crystal, space group, system, theory, remark, result
Li2 Se2 Sr1, P-3m1, -, r²SCAN, -, lattice constant a 4.330 Å; lattice constant c 7.148 Å; density 3.712 g/cm³; mean distance to the nearest neighbour 2.686 Å; mean distance from Li to its 4 nearest neighbours 2.628 Å
Ru5Rh3, Amm2, -, PBEsol, -, lowest optical phonon at the zone centre (negative if imaginary) 129.7 cm⁻¹; electron-phonon coupling constant λ 0.420; electrons' mean free path at 300 K 6.396 nm
CdZn2S3, I-4m2, "+2.25% biaxial strain in the (001) plane, other dimensions held", PBE0, -, computed band gap 3.3 eV
Mg1 Pt2 Sc1 Sr1, I-4m2, on the lattice of SrMgTiPt2, PBEsol, -, density of states within about 0.2 eV of the Fermi level 0.445 states/eV per atom
ordered TiPtGe₀.₅Si₀.₅, R3m, -, B3LYP, -, computed smallest direct gap 2.394 eV
Ir2 Mg1 Y2, Immm, at 1.5 GPa, HSE06, -, density of states within about 0.2 eV of the Fermi level 0.396 states/eV per atom
ordered Cs₀.₅K₀.₅InPb, P4mm, -, SOGGA, without LO-TO splitting, highest zone-center phonon 128 cm⁻¹
ordered Zr₀.₅Hf₀.₅NbN₂, P3m1, -, OFR2, -, volume 11 Å³ per atom
OsIr3, Cmmm, -, r2SCAN+SOC, -, computed band gap 0.0 eV
Li3 Nb1 S3 Te1, R3m, "+2% biaxial strain in the (0001) plane, other dimensions held", PBEsol, -, computed band gap 2.2 eV
Ba2 Si1 Zn1, R3m, on the lattice of Ba2AuSi, r²SCAN, -, computed band gap 0.0 eV
Al4 Cu1 Ta1, P4/mmm, -, LDA, -, volume 17 Å³ per atom
Ag3 As6 C6 Co1, P-31m, -, PBEsol, -, electron effective mass 0.86 electron masses
Pb3 Se1 Sn1 Te3, P4/mmm, +2% biaxial strain in the (001) plane, GFN1-xTB (tight binding), -, volume 29 Å³ per atom
Al3 Au4, I4/mmm, -, SevenNet-0 (machine-learned potential), without LO-TO splitting, highest zone-center phonon 308 cm⁻¹
Pt1 S2 Se1 Sn1, C2/m, "-2.25% biaxial strain in the (010) plane, other dimensions held", r2SCAN+rVV10, -, lowest optical phonon at the zone centre (negative if imaginary) 31.15 cm⁻¹